crystal & space group & case & functional & remark & result & observed \\
\hline
tetragonal Al$_{4}$Ru$_{5}$Nb & P4/mmm, tetragonal & - & HSEsol & - & elastic constant C33 426.3 GPa; elastic constant C44 119.1 GPa; Poisson's ratio (Hill average) 0.270; longitudinal speed of sound in a polycrystal 6.925 km/s; transverse speed of sound in a polycrystal 3.885 km/s; elastic Debye temperature 541.1 K & - \\
tetragonal Al$_{4}$NiCuRu$_{2}$ & P4mm, tetragonal & - & DFT (PBEsol) & - & elastic constant C33 213.3 GPa; elastic constant C44 112.6 GPa; Poisson's ratio (Hill average) 0.307; longitudinal speed of sound in a polycrystal 6.364 km/s; transverse speed of sound in a polycrystal 3.358 km/s; elastic Debye temperature 478.0 K & - \\
hexagonal SnTa$_{4}$C$_{2}$As & P-6m2, hexagonal & - & hybrid DFT (HSE06) & - & elastic constant C33 345.6 GPa; elastic constant C44 142.4 GPa; Poisson's ratio (Hill average) 0.272; longitudinal speed of sound in a polycrystal 5.262 km/s; transverse speed of sound in a polycrystal 2.947 km/s; elastic Debye temperature 397.3 K & - \\
trigonal BiInKH & P3m1, trigonal & - & DFT (r2SCAN) & - & elastic constant C33 20.23 GPa; elastic constant C44 12.19 GPa; Poisson's ratio (Hill average) 0.233; longitudinal speed of sound in a polycrystal 2.727 km/s; transverse speed of sound in a polycrystal 1.609 km/s; elastic Debye temperature 172.2 K & - \\
tetragonal AlKSe$_{2}$ & I4/mcm, tetragonal & - & DFT (PBEsol) & - & elastic constant C33 90.93 GPa; elastic constant C44 15.17 GPa; Poisson's ratio (Hill average) 0.237; longitudinal speed of sound in a polycrystal 3.682 km/s; transverse speed of sound in a polycrystal 2.162 km/s; elastic Debye temperature 242.7 K & - \\
trigonal HgAsP & P3m1, trigonal & - & DFT (r2SCAN) & doubtful: it relaxed to a cell whose proportions differ from the given one's by over 8% & elastic constant C33 21.56 GPa; elastic constant C44 2.08 GPa; Poisson's ratio (Hill average) 0.285 & - \\
SrHfTeO6 & P312 & - & DFT (r2SCAN) & - & elastic constant C33 99.20 GPa; elastic constant C44 40.96 GPa; Poisson's ratio (Hill average) 0.295; longitudinal speed of sound in a polycrystal 5.132 km/s; transverse speed of sound in a polycrystal 2.769 km/s; elastic Debye temperature 375.6 K & - \\
tetragonal GaCuSiTe$_{4}$ & I-4, tetragonal & - & hybrid DFT (HSE06) & - & elastic constant C33 51.91 GPa; elastic constant C44 30.83 GPa; Poisson's ratio (Hill average) 0.233; longitudinal speed of sound in a polycrystal 3.334 km/s; transverse speed of sound in a polycrystal 1.966 km/s; elastic Debye temperature 209.4 K & - \\
InAlPAs & P3m1 & - & DFT (PBEsol) & - & elastic constant C33 140.0 GPa; elastic constant C44 27.47 GPa; Poisson's ratio (Hill average) 0.289; Vickers hardness (empirical estimate) 5.074 GPa; longitudinal speed of sound in a polycrystal 5.147 km/s; transverse speed of sound in a polycrystal 2.804 km/s & - \\
hexagonal Ag$_{3}$Ir$_{2}$Sc$_{3}$ & P-62m, hexagonal & - & DFT (r2SCAN) & - & elastic constant C33 155.6 GPa; elastic constant C44 47.01 GPa; Poisson's ratio (Hill average) 0.324; longitudinal speed of sound in a polycrystal 4.281 km/s; transverse speed of sound in a polycrystal 2.186 km/s; elastic Debye temperature 276.3 K & - \\
tetragonal Al$_{2}$Ir$_{2}$La & I4/mmm, tetragonal & - & DFT (PBEsol) & - & elastic constant C33 183.0 GPa; elastic constant C44 49.37 GPa; Poisson's ratio (Hill average) 0.308; longitudinal speed of sound in a polycrystal 4.406 km/s; transverse speed of sound in a polycrystal 2.322 km/s; elastic Debye temperature 291.7 K & - \\
CuVF6 & R-3 & - & DFT (r2SCAN) & - & elastic constant C33 88.21 GPa; elastic constant C44 32.02 GPa; Poisson's ratio (Hill average) 0.227; longitudinal speed of sound in a polycrystal 4.126 km/s; transverse speed of sound in a polycrystal 2.453 km/s; elastic Debye temperature 355.0 K & - \\
tetragonal SnAg$_{2}$BeS$_{4}$ & I-42m, tetragonal & - & DFT (PBEsol) & - & elastic constant C33 105.0 GPa; elastic constant C44 28.57 GPa; Poisson's ratio (Hill average) 0.356; longitudinal speed of sound in a polycrystal 4.572 km/s; transverse speed of sound in a polycrystal 2.160 km/s; elastic Debye temperature 264.4 K & - \\
tetragonal SnNi$_{2}$La$_{2}$SiAs$_{2}$ & P4mm, tetragonal & - & DFT (r2SCAN) & - & elastic constant C33 109.9 GPa; elastic constant C44 17.18 GPa; Poisson's ratio (Hill average) 0.323; longitudinal speed of sound in a polycrystal 4.197 km/s; transverse speed of sound in a polycrystal 2.147 km/s; elastic Debye temperature 256.7 K & - \\
tetragonal SnAg$_{2}$Ni$_{5}$ & I4/mmm, tetragonal & - & DFT (PBEsol) & - & elastic constant C33 202.7 GPa; elastic constant C44 101.4 GPa; Poisson's ratio (Hill average) 0.344; longitudinal speed of sound in a polycrystal 5.040 km/s; transverse speed of sound in a polycrystal 2.460 km/s; elastic Debye temperature 350.4 K & - \\
trigonal SnCu$_{2}$SrSb$_{2}$ & P-3m1, trigonal & - & DFT (LDA) & - & elastic constant C33 60.74 GPa; elastic constant C44 35.30 GPa; Poisson's ratio (Hill average) 0.304; longitudinal speed of sound in a polycrystal 3.824 km/s; transverse speed of sound in a polycrystal 2.030 km/s; elastic Debye temperature 236.4 K & - \\
Sc3Ag2 & I4/mmm & - & DFT (PBEsol) & - & elastic constant C33 88.56 GPa; elastic constant C44 54.35 GPa; Poisson's ratio (Hill average) 0.304; longitudinal speed of sound in a polycrystal 4.586 km/s; transverse speed of sound in a polycrystal 2.432 km/s; elastic Debye temperature 296.3 K & - \\
trigonal Al$_{3}$Sr$_{3}$Si$_{2}$SbO$_{14}$ & P321, trigonal & - & DFT (PBEsol) & - & elastic constant C33 211.1 GPa; elastic constant C44 59.12 GPa; Poisson's ratio (Hill average) 0.300; longitudinal speed of sound in a polycrystal 6.453 km/s; transverse speed of sound in a polycrystal 3.448 km/s; elastic Debye temperature 491.3 K & - \\
tetragonal W$_{2}$Ta$_{3}$ & I4/mmm, tetragonal & - & DFT (PBEsol) & - & elastic constant C33 353.0 GPa; elastic constant C44 61.32 GPa; Poisson's ratio (Hill average) 0.373; longitudinal speed of sound in a polycrystal 4.327 km/s; transverse speed of sound in a polycrystal 1.949 km/s; elastic Debye temperature 255.8 K & Ta0.60W0.40 (alloy, A2 (bcc), Im-3m): Debye temperature 291 K (calorimetric, low-temperature limit) \\
tetragonal aluminium sulphide (Al$_{2}$S$_{3}$) & I4$_{1}$md, tetragonal & using the Al$_{2}$Se$_{3}$ cell parameters & hybrid DFT (HSE06) & - & elastic constant C33 45.72 GPa; elastic constant C44 19.62 GPa; Poisson's ratio (Hill average) 0.144; longitudinal speed of sound in a polycrystal 5.211 km/s; transverse speed of sound in a polycrystal 3.361 km/s; elastic Debye temperature 362.3 K & - \\
rhombohedral tungsten diboride (WB$_{2}$) & R-3m, rhombohedral & - & DFT (r2SCAN) & - & elastic constant C33 948.7 GPa; elastic constant C44 301.0 GPa; Poisson's ratio (Hill average) 0.182; longitudinal speed of sound in a polycrystal 7.483 km/s; transverse speed of sound in a polycrystal 4.666 km/s; elastic Debye temperature 721.7 K & - \\
trigonal Sn$_{2}$Ag$_{2}$YCa & P-3m1, trigonal & - & DFT (PBEsol) & - & elastic constant C33 61.54 GPa; elastic constant C44 29.32 GPa; Poisson's ratio (Hill average) 0.248; longitudinal speed of sound in a polycrystal 3.842 km/s; transverse speed of sound in a polycrystal 2.225 km/s; elastic Debye temperature 256.3 K & - \\
In2Al4As5Sb & P3m1 & - & SOGGA & - & elastic constant C33 129.1 GPa; elastic constant C44 24.97 GPa; Poisson's ratio (Hill average) 0.293; Vickers hardness (empirical estimate) 4.648 GPa; longitudinal speed of sound in a polycrystal 4.807 km/s; transverse speed of sound in a polycrystal 2.603 km/s & - \\
tetragonal Pd$_{6}$InTe & P4/mmm, tetragonal & - & DFT (PBEsol) & - & elastic constant C33 215.5 GPa; elastic constant C44 62.96 GPa; Poisson's ratio (Hill average) 0.363; longitudinal speed of sound in a polycrystal 4.534 km/s; transverse speed of sound in a polycrystal 2.103 km/s; elastic Debye temperature 280.5 K & - \\